Calculated properties

[HSE06] ThCs2I6 [Fm-3m, No. 225]: a = 12.28 Å, ρ = 4.513 g/cc, mean distance to the closest neighbouring atom = 3.346 Å, minimum atomic pair distance r_min = 3.061 Å
[HSE06] ordered Hf0.75Zr0.25O2 [C2/m, No. 12], Ge_Hf defect (site 1 of 2), 1 in 12: a = 9.627 Å, b = 6.422 Å, c-axis length = 4.816 Å, average distance from the impurity site to the 6 nearest atoms = 1.937 Å, volume change per atom = -1.730 %